DFT results

[r²SCAN] Sc2RuAgC (space group P4/mmm): D(E) averaged from about 0.2 eV below to about 0.2 eV above E_F = 0.582 states/eV per atom, direction-averaged ω_p = 3.816 eV, ħω_p,ab = 3.342 eV, Drude plasma energy ħω_p along the c axis = 4.621 eV, direction-averaged resistivity scaling figure of merit (ρ_0λ) = 14.58 10⁻¹⁶ Ω m², ρ_0λ within the basal plane = 19.02 10⁻¹⁶ Ω m²
[rVV10] Bi2AsPSe8 (space group P1): ρ = 5.588 g cm⁻³, mean nearest-neighbor separation = 2.455 angstrom, a = 6.200 angstrom, length of lattice vector b = 6.328 angstrom, cell length c = 9.423 angstrom, mean bond length between the Bi site and its 6 nearest neighbours = 3.077 angstrom
[HSE06] BeCu2Cl4 (space group I-42m), under 16 GPa: calculated minimum vertical band gap = 4.541 eV
[PBEsol] BaCaSeS (space group P1): calculated energy band gap = 1.8 eV
[PBEsol] ordered Y3Zn0.5Hg1.5In (space group I4mm): B_0 = 70 GPa
[PBEsol] ZrAgSn (space group F-43m): formation energy = -0.1 eV/atom
[PBEsol+D3(BJ)] ordered Sn0.75Si0.25O2 (space group Immm): directionally averaged hole effective mass (harmonic mean) = 1.379 m₀
[SG4] WTa3 (space group Immm): D(E) averaged from about 0.4 eV below to about 0.4 eV above E_F = 1.055 states/eV per atom